{"compound": "LiNbTeO6", "space_group": "R3", "method": "r²SCAN", "heat of formation [eV per atom]": -2.00}